DFT results

Task: estimate the PBEsol on r2SCAN geometries result for Co_i in amorphous La2O3 (q = +2, midgap Fermi level, mean over the most stable site in each supercell) (remark: not checked against measurements; a learned potential made the glass; the glass settled further in some cells; this method may prefer other sites).
Answer: solution energy (against bulk Co) 1.18 eV and solution energy (against a free Co atom) -4.64 eV

Task: estimate the optB86b-vdW on r2SCAN geometries result for Ca on Os's site in OsAl in Pm-3m (rich limits set by the pure elements or spontaneous vacancies, ignoring other compounds) (remark: not checked against measurements).
Answer: solution energy (Os-rich, Ca from bulk Ca) 2.02 eV and solution energy (Al-rich, Ca from bulk Ca) 1.29 eV

Task: estimate the RPBE on r2SCAN geometries result for Bi incorporated on the Pd sublattice (BiPd) in Pd2Si in No. 189 (most stable of the symmetry-inequivalent sites, chemical-potential limits from the pure elements or the onset of spontaneous vacancies, other compounds neglected) (remark: not checked against measurements).
Answer: solution energy (Pd-rich, Bi from bulk Bi) 2.14 eV and solution energy (Si-rich, Bi from bulk Bi) 1.15 eV

Q: What does optB86b-vdW on r2SCAN geometries give for Rh incorporated on the N sublattice (RhN) in N2TaTi in No. 141 (alloy with an ordered atomic arrangement) (remark: not checked against measurements)?
A: The solution energy (against bulk Rh and N2) is 5.95 eV.

Q: What does RPBE on r2SCAN geometries give for Ni incorporated on the C sublattice (NiC) in CNTi2 in No. 141 (alloy with an ordered atomic arrangement) (remark: not checked against measurements)?
A: The solution energy (against bulk Ni and diamond) is 3.38 eV.

Q: What does r2SCAN give for an interstitial Sc atom in porous organosilicate glass (SiCOH) with two methyls per three Si atoms (in the 0 charge state, mean over the most stable site of each cell) (remark: not checked against measurements; the glass is a bond-switching model)?
A: The solution energy (against bulk Sc) is 1.04 eV and the solution energy (against a free Sc atom) is -2.97 eV.

Q: What does PBEsol on r2SCAN geometries give for interstitial Mn in HfC in Fm-3m (remark: not checked against measurements)?
A: The solution energy (against bulk Mn) is 6.58 eV.

Q: What does PBEsol on r2SCAN geometries give for vanadium incorporated on the Al sublattice in AlNi in No. 221 (remark: not checked against measurements)?
A: The solution energy (against bulk V and bulk Al) is 1.30 eV.

Task: estimate the PBEsol on rescaled r2SCAN geometries result for the V_Al–P complex in Al3Nb in No. 139 (energetically most favorable Al site, P adjacent to 8 Al and 4 Nb, including the cost of creating the vacancy, PH3 as P source with H2 as by-product, elemental Al reference) (remark: not checked against measurements).
Answer: solution energy (without zero-point energy) 0.42 eV and solution energy (with zero-point energy from r2SCAN) 0.23 eV

Task: estimate the r2SCAN on r2SCAN+rVV10 geometries result for one CO molecule in amorphous GeS2 (at one cell's lowest site, centred 3.73 Å from the nearest atom of the undisturbed glass, closest contact O to S 3.42 Å) (remark: not checked against measurements; a learned potential made the glass).
Answer: solution energy (from the free gas, negative if bound) -0.10 eV

Task: estimate the rev-vdW-DF2 on r2SCAN+rVV10 geometries result for one H2O molecule in borosilicate glass (Si30B8O72 model, Si:B = 15:4) (most stable site in a single supercell, center 2.14 Å from the nearest unperturbed host atom, shortest guest–host distance d(O–B) = 1.79 Å) (remark: not checked against measurements; the glass is a bond-switching model).
Answer: solution energy (from the free gas, negative if bound) -0.45 eV

Q: What does r2SCAN give for Be incorporated on the N sublattice (Be_{N}) in NV in No. 187 (chemical potentials bounded by the elemental phases or spontaneous vacancy formation, competing compounds not considered) (remark: not checked against measurements; a structure wasn't relaxed in its final electronic state)?
A: The solution energy (V-rich, Be from bulk Be) is 4.16 eV and the solution energy (N-rich, Be from bulk Be) is 6.87 eV.

Q: What does PBEsol on rescaled r2SCAN geometries give for the V_Ti–I complex in Al3Ti in No. 139 (I coordinated by 3 Ti and 9 Al, one Al displaced from its site onto the Ti sublattice, vacancy formation energy included, I from HI with H2 as by-product, removed Ti referenced to elemental Ti) (remark: not checked against measurements)?
A: The solution energy (without zero-point energy) is 3.95 eV and the solution energy (with zero-point energy from r2SCAN) is 3.96 eV.

Q: What does r2SCAN give for the V_O–N complex in IrO2 in No. 136 (N with 3 Ir and 1 O neighbors, including O vacancy formation, chemical potentials from gaseous N2 for N and the pure element for O) (remark: not checked against measurements)?
A: The solution energy (without zero-point energy) is 1.94 eV and the solution energy (with zero-point energy) is 1.99 eV.

Q: What does r2SCAN+rVV10 on r2SCAN geometries give for an additional Sb atom in phosphosilicate glass (PSG) containing one P atom for every eight Si atoms (q = +2, midgap Fermi level, mean over the most stable site in each supercell) (remark: not checked against measurements; the glass is a bond-switching model)?
A: The solution energy (against bulk Sb) is 3.69 eV and the solution energy (against a free Sb atom) is 0.90 eV.

Task: estimate the DD-PBE0 on r2SCAN geometries result for In_i in amorphous La2O3 (q = +1, midgap Fermi level, mean over the most stable site in each supercell) (remark: not checked against measurements; a learned potential made the glass; the glass settled further in some cells; this method may prefer other sites).
Answer: solution energy (against a free In atom) -2.69 eV

Q: What does PBEsol on r2SCAN geometries give for Si_i in amorphous Ta39Al14N47 (seeded in the largest open-volume sites and relaxed, site-averaged) (remark: not checked against measurements; a learned potential made the glass)?
A: The solution energy (against bulk Si) is 1.36 eV.

Task: estimate the RPBE on r2SCAN geometries result for Pd on Si's site in ZrSi2 in Cmcm (the lowest of the inequivalent sites) (remark: not checked against measurements).
Answer: solution energy (against bulk Pd and bulk Si) -0.61 eV

Task: estimate the PBEsol on r2SCAN geometries result for Bi incorporated on the Mo sublattice (BiMo) in MoN in No. 62 (remark: not checked against measurements; the perfect host can distort, which makes this less sure).
Answer: solution energy (against bulk Bi and bulk Mo) 5.95 eV

Task: estimate the r2SCAN result for Pd incorporated on the Ti sublattice (PdTi) in Si2Ti in No. 63 (remark: not checked against measurements).
Answer: solution energy (against bulk Pd and bulk Ti) 2.73 eV

Task: estimate the HSE06 on r2SCAN geometries result for an extra Ti atom in amorphous Si3N4 (charge +1, Fermi level at mid-gap, mean over cells' lowest sites) (remark: not checked against measurements; a learned potential made the glass; the guest binds to a flaw of the glass in some cells).
Answer: solution energy (against a free Ti atom) -4.81 eV

Task: estimate the r2SCAN result for Zn incorporated on the N sublattice (ZnN) in N3Ta4 in No. 139 (NaCl-type lattice with ordered vacancies, most favourable of the nonequivalent sites) (remark: not checked against measurements; the ideal crystal is unstable in this method).
Answer: solution energy (against bulk Zn and N2) 6.39 eV

Task: estimate the r2SCAN+rVV10 result for one H2 molecule in Zr2Al2O7 in the amorphous state (most stable site in a single supercell, center 2.26 Å from the nearest unperturbed host atom, shortest guest–host distance d(H–O) = 2.01 Å) (remark: not checked against measurements; a learned potential made the glass; for the intact gas, which may also react with the glass).
Answer: solution energy (from the free gas, negative if bound) 0.12 eV and zero-point correction to the solution energy 0.18 eV

Q: What does RPBE on rescaled r2SCAN geometries give for the V_Ni–He complex in Al3Ni2 in No. 164 (He surrounded by 8 Al and 5 Ni, including the cost of creating the vacancy, relative to gas-phase He and pure elemental Ni) (remark: not checked against measurements; a site further from the vacancy may bind it more)?
A: The solution energy (without zero-point energy) is 3.63 eV and the solution energy (with zero-point energy from r2SCAN) is 3.72 eV.